Ba<sub>2</sub>PdPtS<sub>12</sub> in No. 2
functional: hybrid DFT (HSE06)
alloy formation enthalpy from the P-1 parent compounds BaPtS<sub>6</sub> and BaPdS<sub>6</sub>: 0.388 meV/atom